Calculations on Pt3NaO4 (No. 223) with HISS yield a DOS within ~0.4 eV of EF of 0.102 states/eV per atom.

With r2SCAN meta-GGA, we obtain for Cu2LaMg6 (No. 123) a DOS within ~0.4 eV of EF of 0.523 states/eV per atom.

Calculations on NiSc5 (No. 2) with OFR2 yield a DOS within ~0.4 eV of EF of 1.327 states/eV per atom.

With BLYP, we obtain for Al7ZnBa2 (No. 115) a DOS within ~0.4 eV of EF of 0.306 states/eV per atom.

Calculations on a sheet of CuZnBi with DFT (PBEsol) (remark: doubtful) yield a DOS within ~0.4 eV of EF of 0.263 states/eV per atom.

Calculations on the Sb_Ru defect in Heusler AlRu2Nb (25% Sb substitution) with SG4 yield a DOS within ~0.4 eV of EF of 0.512 states/eV per atom.

With r2SCAN+SOC, we obtain for the Sn_Ga defect (4-fold site) in Ga3Cu4AgY2 (No. 21) (site fraction 1/9) a DOS within ~0.4 eV of EF of 0.494 states/eV per atom.

Calculations on Ca2RhIr3Sn4 (P-4m2) with DFT (PBEsol) yield a DOS within ~0.4 eV of EF of 0.490 states/eV per atom.

With mTASK, we obtain for AuYLaSi3 (No. 69) a DOS within ~0.4 eV of EF of 0.278 states/eV per atom.

With vdW-DF-cx, we obtain for ordered Ti5Ge1.5Si1.5 (No. 38) a DOS within ~0.4 eV of EF of 0.726 states/eV per atom.

Calculations on Zr substituting for Hf in Hf3N (R-3c) (1 in 24) with HSE06 hybrid DFT yield a DOS within ~0.4 eV of EF of 0.481 states/eV per atom.

Calculations on ZnPdBaSb2 (No. 67) with r2SCAN meta-GGA yield a DOS within ~0.4 eV of EF of 0.276 states/eV per atom.

Calculations on a neutral Ge-on-Cu antisite (12-fold site) in Ti3Cu4Ge2 (P31m) (27-atom cell) with BEEF-vdW yield a DOS within ~0.4 eV of EF of 0.616 states/eV per atom.

With r2SCAN meta-GGA, we obtain for the Zn_Pd defect in Pd2MgCaSi2 (No. 164) (site fraction 1/18) a DOS within ~0.4 eV of EF of 0.389 states/eV per atom.

With r2SCAN+SOC, we obtain for Br substituting for Se (next to 3 Ta) in ZrTaSe4 (P-3m1) (1 in 16) a DOS within ~0.4 eV of EF of 0.311 states/eV per atom.

Calculations on the neutral Vac_Sc defect (next to 2 C and 1 N) in Sc8C3N (No. 166) (cell size N_atoms = 24) with DFT-LDA yield a DOS within ~0.4 eV of EF of 0.782 states/eV per atom.

Calculations on Mo2Ta2SSe6I (No. 8) (intermediate pair) with rVV10 (remark: doubtful: the average over energy may be far from the value at the Fermi level itself, and can even change the other way) yield a DOS within ~0.4 eV of EF of 0.400 states/eV per atom.

Calculations on Sn6AuCo (No. 148) with DFT (PBEsol) yield a DOS within ~0.4 eV of EF of 0.529 states/eV per atom.

With r2SCAN+D3(BJ), we obtain for Ta2PtS4Se2 (No. 12) a DOS within ~0.4 eV of EF of 0.138 states/eV per atom, a VRH shear modulus G of 26.35 GPa, a Young's modulus E in the Hill approximation of 66.64 GPa and a Poisson's ratio νH in the Hill approximation of 0.264.

With N12, we obtain for BaNiSiGe (Pm) a DOS within ~0.4 eV of EF of 0.608 states/eV per atom.

Calculations on Ga7Pt2Sc (No. 139) with r2SCAN+SOC yield a DOS within ~0.4 eV of EF of 0.263 states/eV per atom.

With DFT (PBEsol), we obtain for the Co_Ni defect in NiTa3 (No. 223) (site fraction 1/8) a DOS within ~0.4 eV of EF of 0.976 states/eV per atom.

With mBEEF, we obtain for a neutral Mg-on-Ni antisite in Mg2Ni3B (R-3m) (24-atom cell) a DOS within ~0.4 eV of EF of 0.400 states/eV per atom.

With HSE06 hybrid DFT, we obtain for Pb substituting for Ge in Mg3PtAl3Ge2 (P-62m) (1 in 6) a DOS within ~0.4 eV of EF of 0.175 states/eV per atom.